DFT results

Formula & Symmetry & System & Theory & Remark & Result \\
\hline
HfO2 & Pca21 & Zr on Hf's site next to interstitial O, charge -1, spin 1/2, about C1 symmetry, nucleus: O with 1 O at 2.00 Å and 4 Hf at 2.07 to 2.88 Å, part of the defect and with the most spin & PBEsol on HSE06 geometries & this charge is never the stable one; the electron may be partly the host's own & a_iso(¹⁷O) -41.6 MHz; anisotropic ¹⁷O hyperfine coupling constant b (A∥ = a + 2b) -76.3 MHz; ¹⁷O quadrupole coupling constant -6.75 MHz; N↑ − N↓ in the atom's Voronoi cell 0.475 electrons \\
ordered Hf₀.₅Zr₀.₅O₂ & Pc & Y substituting for Zr (Y_Zr), polar orthorhombic phase, Hf and Zr in alternate (001) planes, charge +1, spin 1, about C1 symmetry, nucleus: O with 2 Zr at 2.07 to 2.15 Å and 1 Hf at 2.16 Å, 2.58 Å from the atom with the most spin & PBEsol on HSE06 geometries & a lower, rearranged state exists & a_iso(¹⁷O) -4.88 MHz; anisotropic ¹⁷O hyperfine coupling constant b (A∥ = a + 2b) -9.60 MHz; N↑ − N↓ in the atom's Voronoi cell 0.140 electrons \\
theta-Al₂O₃ & C2/m & H in an interstitial position adjacent to Si substituting for Al (Hᵢ–Si_Al), charge +1, spin 1/2, on the Al site with 4 O at a mean 1.77 Å, about C1 symmetry, nucleus: O with 1 H at 1.41 Å and 3 Al at 1.80 to 1.94 Å, 1.41 Å from the atom with the most spin & r2SCAN on HSE06 geometries & this charge is never the stable one; in a test radical the isotropic part was over 25% off the all-electron value & a_iso(¹⁷O) -155 MHz; anisotropic ¹⁷O hyperfine coupling constant b (A∥ = a + 2b) -33.0 MHz \\
hexagonal La₂O₃ & - & Co substituting for La (Co_La), charge +2, spin 3, about Cs symmetry, nucleus: O with 5 La at 2.67 to 2.81 Å and 4 O at 2.96 to 2.98 Å, 3.35 Å from the atom with the most spin & DFT-HSE06 & a lower, rearranged state exists & a_iso(¹⁷O) -6.54 MHz; anisotropic ¹⁷O hyperfine coupling constant b (A∥ = a + 2b) -21.3 MHz; ¹⁷O quadrupole coupling constant -15.9 MHz; EFG asymmetry parameter η 0.01; N↑ − N↓ in the atom's Voronoi cell 0.892 electrons; integrated s spin density inside the atomic PAW sphere 0.012 electrons \\